With r2SCAN, we obtain for rhombohedral Pt3Mg2As [R-3m] a formation energy from the elements of -0.7 eV/atom.
With r2SCAN, we obtain for tetragonal Al2CuNaSe4 [I-42m] a formation energy from the elements of -0.9 eV/atom.